At the one-shot HSE06 on r2SCAN+rVV10 orbitals and geometries level, a free-standing (100) slab of polar orthorhombic (Pca21) ZrO2 with 2 cation layers (P ∥ c, 2 H2O(ads) per face, 26 Å² cell) (remark: not checked against measurements; sensitive to the arrangement of H; the k-mesh can miss a band edge) shows an average ionization potential of the two surfaces of 7.22 eV, an E_vac − E_CBM averaged over both faces of 1.21 eV and a computed energy gap (counting any surface states) of 6.01 eV.
According to r2SCAN+rVV10, the reaction O-[C5H13O2Si]* + HfI4 → O-HfI3* + [C5H13O2Si]I at a full inhibitor layer of trimethoxy(propyl)silane (bound by Si(nPr)(OMe)3 + H* → SiC5H13O2* + CH4O; 2.8 per nm²) on a-SiO2 (4.1 OH/nm²) (1.45 nm² supercell) (remark: not checked against measurements; a higher saddle may lie on the way; an unconfirmed saddle; one patch of a glass that a learned potential made; the slab has a lower form) has an energy of the transition state with respect to the separated reactants of 2.45 eV and an activation barrier relative to the adsorbed state of 2.95 eV.
At the rev-vdW-DF2 level, star-C4 adsorbed on Si-terminated NiSi2(111) (star-C4: three bare carbon atoms around a fourth) (remark: the surface itself rearranges) shows a Bader charge on the adsorbate (net) of -4.38 e, a ΔΦ_ads at an area of 1.15 nm² per adsorbate of -0.09 eV and an ω_max of the adsorbate (harmonic) of 1293 cm-1.
At the r2SCAN with HSE06 band edges level, interstitial Ag in B-Ta2O5 (C2/c, no. 15) (remark: a lower state may be missing; less sure for a partly filled d or f shell; an unsure finite-size correction; the carriers may be the host's own; a charge may not be stable; the host's gap is unsure) shows a (+5/+4) level relative to the valence band maximum of 0.46 eV and a (+5/+4) level's depth below the conduction band minimum of 4.28 eV.
At the r2SCAN + T-matrix and Boltzmann transport level, a F substitutional on P in cubic BP (q = +1, S = 1/2, F relaxed off-site, no electron-phonon scattering, defect density 1e20 cm⁻³) (remark: this method missed its lab check on dopants that give free carriers; leaves out scattering by the defect's spin or reorientation) shows a reduction in lattice thermal conductivity at room temperature of 72 % and an extra thermal resistivity at room temperature of 5.6 m K/kW.
At the r2SCAN+rVV10 level, the reaction Si-O + NH3 → Si-NH2 + H-O of one molecule with one Si-O bond in amorphous Al2SiO5 (at one 1.61 Å bond picked for a low transition state, with the attacked Si bonded to 4 O, and the leaving O to 1 Si and 1 Al at an angle of 122° to the bond) (remark: barely checked against measurements; a learned potential made the glass; other bonds change too; probably about 0.2 eV too low, to judge by coupled cluster on molecules; the search is unsure in glasses with a metal; the attacked bond doesn't fully break) shows an energy of the transition state with respect to the separated reactants (free molecule and glass) of 0.52 eV.
According to LAK on r2SCAN geometries, an O atom (bonded to 3 Ga at 1.82 to 1.92 Å) (the lower in coupling of 2 such) in amorphous Ga2O3 (defect-free, quenched sample 2) (remark: such values missed their lab check; a learned potential made the glass) has a ¹⁷O quadrupole coupling constant (C_Q) of 4.66 MHz.
According to HSE06, a Li substitutional on Hf in monoclinic HfO2 (μ_tot(q = +1) = 2 μB, μ_tot(q = 0) = 1 μB) (remark: the same atoms are lower as another defect) has a ΔQ in the one-dimensional configuration coordinate diagram (+1/0) of 2.82 amu^½ Å and a peak atomic displacement for the +1/0 charge-state pair of 0.41 Å.
According to PBEsol, O atoms dispersed at random in the lattice interstices of ZrSi2 (Cmcm, no. 63) (defect-to-lattice-site ratio 2.9:100) has a typical dNN(O–O) of 4.71 Å, a typical separation of O from its nearest Zr neighbour of 2.12 Å, a typical separation of O from its nearest Si neighbour of 1.65 Å, a typical dNN(Zr–Zr) of 3.59 Å, a typical separation of Zr from its nearest Si neighbour of 2.69 Å and a typical dNN(Si–Si) of 2.43 Å.
According to ωB97X-D3(BJ), gaseous Rh(OMe)3⁺ (doublet, cation of: trimethoxorhodium) has an E_ZPE of 3.430 eV.
At the PBEsol level, wurtzite AlN alloyed with Zn and Si at 8.33% and 8.33% of the cation sites, respectively ((0001) film, equibiaxial strain -2%, one SQS realization (Al40Zn4Si4N48), single polarization domain) (remark: not checked against measurements) shows a C11 of 403 GPa, a C12 of 163 GPa, a C13 of 111 GPa, a C33 of 407 GPa and a C44 of 98 GPa.
According to r2SCAN+rVV10//rev-vdW-DF2, loss of one H atom from adsorbed W(CH3)2 to the surface, forming W(CH2)(CH3)* and H*, on Si-terminated WSi2(112) in the tetragonal phase (remark: the same calculation in rev-vdW-DF2 missed its lab check; the barrier may be too low, as DFT didn't follow the whole path) has an activation barrier relative to the adsorbed reactant of 0.73 eV.